Formula  Symmetry  System  Functional  Remark  Result
ScAlIn2O6  No. 8  -  MACE-MPA-0 (machine-learned potential)  doubtful: this method may have relaxed the cell to another structure than the given one  formation energy per atom -2.4 eV per atom
ScHfSi  No. 194  neutral V_{Sc} center, 36-atom cell  GGA-PBEsol  -  density of states N(E) averaged over approximately EF ± 0.4 eV 0.843 states/eV per atom